Calculated properties

According to rev-vdW-DF2, the reaction CH2CCHCHCHCHCC* → CCHCHCHCHCC* + CH2* on Al/Cu-terminated θ-CuAl2(101) (remark: a much lower path may exist) has a TS bond distance of the cleaving C–C bond of 2.23 angstrom, an imaginary frequency of the transition state (magnitude, rigid slab) of 225 cm^-1, a Bader charge on the adsorbate in the transition state (net) of -2.84 e and a ZPE correction to Ea,fwd of -0.06 eV.

At the rev-vdW-DF2 level, the carbon-depositing step CC(O)O* → CO2* + C* on the (100) face of rhodium shows a TS bond distance of the cleaving C–C bond of 1.96 angstrom, an imaginary frequency of the transition state (magnitude, rigid slab) of 482 cm^-1, a Bader charge on the adsorbate in the transition state (net) of -0.76 e and a ZPE correction to Ea,fwd of -0.05 eV.

At the rev-vdW-DF2 level, the reaction CC(O)CHC(O)O* → OC(O)CHCO* + C* on Pt(111) shows a TS bond distance of the cleaving C–C bond of 1.98 angstrom, an imaginary frequency of the transition state (magnitude, rigid slab) of 331 cm^-1, a Bader charge on the adsorbate in the transition state (net) of -0.67 e and a ZPE correction to Ea,fwd of -0.06 eV.

According to rev-vdW-DF2, the reaction CH2C(CH)CH2* → CH2CCH* + CH2* on Hf/N-terminated HfN(100) has a TS bond distance of the cleaving C–C bond of 2.24 angstrom, an imaginary frequency of the transition state (magnitude, rigid slab) of 363 cm^-1, a Bader charge on the adsorbate in the transition state (net) of -1.79 e and a ZPE correction to Ea,fwd of -0.09 eV.

At the rev-vdW-DF2 level, cyclo[CCCHCHCH]* ⟶ CHCHCCCH* on CoSi2(110) with mixed Co/Si termination (remark: the barrier may be far too high, as the path may not begin at the reactant's lowest pose) shows a TS bond distance of the cleaving C–C bond of 2.24 angstrom, an imaginary frequency of the transition state (magnitude, rigid slab) of 242 cm^-1, a Bader charge on the adsorbate in the transition state (net) of -2.84 e and a ZPE correction to Ea,fwd of -0.18 eV.